Simulation summary

| formula | symmetry | case | theory | remark | result |
|---|---|---|---|---|---|
| La8AsTe4S3 | R-3m | neutral Te-on-S antisite, 32-atom cell | r2SCAN | - | mean outward shift of the defect site's first shell of neighbours 0.190 Å; largest shift of a host atom 0.193 Å |
| Mg3Ni2In2 | R-3m | Ni_Mg^0 center (14-fold site), 28-atom supercell | r2SCAN | - | mean outward shift of the defect site's first shell of neighbours -0.078 Å; largest shift of a host atom 0.177 Å |
| TiCoAl2 | P4/mmm | neutral Co vacancy, 32-atom cell | r2SCAN | - | mean outward shift of the defect site's first shell of neighbours -0.059 Å; largest shift of a host atom 0.078 Å |
| NbAuAl | P-6m2 | Au_Nb^0 center, 36-atom supercell | r2SCAN | - | mean outward shift of the defect site's first shell of neighbours 0.008 Å; largest shift of a host atom 0.105 Å |
| Nb2Mo3 | P4/mmm | V_Mo^0 center (site 4 of 4), 40-atom supercell | r2SCAN | - | mean outward shift of the defect site's first shell of neighbours -0.022 Å; largest shift of a host atom 0.030 Å |
| Y3ZnGa2 | P-3m1 | neutral Y-on-Zn antisite, 36-atom cell | r2SCAN | - | mean outward shift of the defect site's first shell of neighbours 0.180 Å; largest shift of a host atom 0.234 Å |
| W2SSeTe2 | P3m1 | V_Se^0 center, 24-atom supercell | r2SCAN+rVV10 | - | mean outward shift of the defect site's first shell of neighbours -0.046 Å; largest shift of a host atom 0.052 Å |
| ZrHgS2 | R-3m | V_Hg^0 center, 28-atom supercell | PBEsol | - | mean outward shift of the defect site's first shell of neighbours 0.108 Å; largest shift of a host atom 0.215 Å |
| InAl5P3As3 | P3m1 | P_As^0 center (site 1 of 3), 36-atom supercell | r2SCAN | - | mean outward shift of the defect site's first shell of neighbours -0.069 Å; largest shift of a host atom 0.072 Å |
| YHfSb | P4/nmm | Y_Hf^0 center, 24-atom supercell | r2SCAN | - | mean outward shift of the defect site's first shell of neighbours 0.066 Å; largest shift of a host atom 0.091 Å |
| Pb3CdSn3Te7 | P1 | V_Pb^0 center (site 2 of 3), 28-atom supercell | r2SCAN | - | mean outward shift of the defect site's first shell of neighbours 0.003 Å; largest shift of a host atom 0.219 Å |
| Ba5Bi2P | P-1 | V_Ba^0 center (13-fold site), 32-atom supercell | r2SCAN | - | mean outward shift of the defect site's first shell of neighbours -0.083 Å; largest shift of a host atom 3.744 Å |
| CoNi2InSb | P-6m2 | neutral Sb vacancy, 30-atom cell | r2SCAN | - | mean outward shift of the defect site's first shell of neighbours -0.287 Å; largest shift of a host atom 1.043 Å |
| Ti2CGe | R-3m | Ge_Ti^0 center, 28-atom supercell | r2SCAN | - | mean outward shift of the defect site's first shell of neighbours 0.012 Å; largest shift of a host atom 0.175 Å |
| Ta5CN4 | P-6m2 | neutral Ta vacancy (site 1 of 3), 40-atom cell | r2SCAN | - | mean outward shift of the defect site's first shell of neighbours 0.097 Å; largest shift of a host atom 0.155 Å |
| Cd2Hg5Te7 | I-4m2 | V_Te^0 center (site 2 of 4), 28-atom supercell | r2SCAN | - | mean outward shift of the defect site's first shell of neighbours -0.204 Å; largest shift of a host atom 2.037 Å |
| In3AlP2As2 | C2 | Al_As^0 center, 32-atom supercell | r2SCAN | - | mean outward shift of the defect site's first shell of neighbours 0.062 Å; largest shift of a host atom 0.177 Å |
| Ti5Ru6Zn | Immm | Zn_Ru^0 center (next to 6 Ru, 6 Ti and 2 Zn), 24-atom supercell | r2SCAN | - | mean outward shift of the defect site's first shell of neighbours 0.015 Å; largest shift of a host atom 0.087 Å |
| Ti2Pt9In | P4/mmm | V_Ti^0 center, 24-atom supercell | r2SCAN | - | mean outward shift of the defect site's first shell of neighbours -0.016 Å; largest shift of a host atom 0.116 Å |
| KBa2TlI6 | R3 | V_Ba^0 center (site 1 of 2), 30-atom supercell | r2SCAN | - | mean outward shift of the defect site's first shell of neighbours 0.248 Å; largest shift of a host atom 0.492 Å |
| ordered Ge1.25Si1.75C | P1 | V_Ge^0 center (site 4 of 5), 32-atom supercell | r2SCAN | doubtful: a label or description may not fit the structure that was computed | mean outward shift of the defect site's first shell of neighbours -0.595 Å |
| Pb7SnSe8 | P-1 | V_Pb^0 center (site 3 of 4), 32-atom supercell | r2SCAN | - | mean outward shift of the defect site's first shell of neighbours 0.133 Å; largest shift of a host atom 0.305 Å |
| BaPd2Ga | Pmmn | V_Ba^0 center, 32-atom supercell | r2SCAN | - | mean outward shift of the defect site's first shell of neighbours 0.027 Å; largest shift of a host atom 0.169 Å |
| Zr2VNi3 | R-3m | Zr_V^0 center, 24-atom supercell | r2SCAN | - | mean outward shift of the defect site's first shell of neighbours 0.080 Å; largest shift of a host atom 0.080 Å |
| Hg4SSeTe2 | I-42m | neutral Hg vacancy, 32-atom cell | r2SCAN | - | mean outward shift of the defect site's first shell of neighbours -0.233 Å; largest shift of a host atom 0.323 Å |
| FrRb2Br3 | P-3m1 | neutral Br vacancy (next to 3 Fr and 3 Rb), 24-atom cell | r2SCAN | - | mean outward shift of the defect site's first shell of neighbours 0.010 Å; largest shift of a host atom 0.026 Å |
| BaAg3Te3 | R-3 | V_Ba^0 center, 28-atom supercell | r2SCAN | - | mean outward shift of the defect site's first shell of neighbours -0.070 Å; largest shift of a host atom 0.147 Å |
| Hf2Mo3Si | P63/mmc | V_Mo^0 center, 36-atom supercell | r2SCAN | - | mean outward shift of the defect site's first shell of neighbours -0.066 Å; largest shift of a host atom 0.136 Å |
| RhPt12In3 | P4/mmm | V_Pt^0 center (site 3 of 5), 32-atom supercell | r2SCAN | - | mean outward shift of the defect site's first shell of neighbours -0.021 Å; largest shift of a host atom 0.045 Å |
| MoGa3 | P42/mnm | V_Ga^0 center (3-fold site), 32-atom supercell | r2SCAN | - | mean outward shift of the defect site's first shell of neighbours 0.009 Å; largest shift of a host atom 0.146 Å |
| Pb4SSe2Te | P2/m | Te_Pb^0 center (next to 1 S, 3 Se and 2 Te), 32-atom supercell | r2SCAN | - | mean outward shift of the defect site's first shell of neighbours 0.021 Å; largest shift of a host atom 0.422 Å |
| NbW2ReSe8 | Imm2 | V_W^0 center, 24-atom supercell | r2SCAN+D3(BJ) | - | mean outward shift of the defect site's first shell of neighbours 0.004 Å; largest shift of a host atom 0.467 Å |